DFT results

r2SCAN meta-GGA predicts that tetragonal V2Ru3Zn [P4/mmm, no. 123] (-1.6% uniaxial strain along [001]) has an atomic volume of 13.3 A^3/atom.